Simulation summary

* c-boron nitride, Sn replacing B, defect charge of +1: PBEsol (remark: from a small supercell, whose images affect the defect strongly) shortest Sn–N distance around Sn (×4) 1.88 Å, Sn–N stretching force constant for the 4 nearest N neighbors 29.0 eV/Å²